* SnZnS2 [R3m], (0001)-plane biaxial strain: -0.75%: r2SCAN+rVV10 calculated minimum direct band gap 1.542 eV
* SrZrRhAl [F-43m]: vdW-DF-C09 calculated minimum direct band gap 0.813 eV
* CeNI [P4/nmm]: r2SCANh calculated minimum direct band gap 1.960 eV
* ordered Sn0.25Si0.75O2 [P2/m]: HSE06 hybrid DFT calculated minimum direct band gap 5.070 eV
* RhGaS [Pmn2_1], under uniaxial strain of +2% in the [010] direction: HSE06 hybrid DFT calculated minimum direct band gap 1.031 eV, E_strained − E_unstrained 3.844 meV/atom, uniaxial stress (+ tensile, − compressive) 3.875 GPa
* InGa2BP4 [R3m], (0001)-plane biaxial strain: +1%: GW (G₀W₀@HSE06) calculated minimum direct band gap 1.046 eV
* TlSbF4 [C2], (001)-plane biaxial strain: +2%: HSE06 hybrid DFT calculated minimum direct band gap 5.437 eV
* Ba4MgTe5 [R-3m]: HSE06 hybrid DFT calculated minimum direct band gap 2.566 eV, direction-averaged hole mass m_h (harmonic mean) 0.491 m_e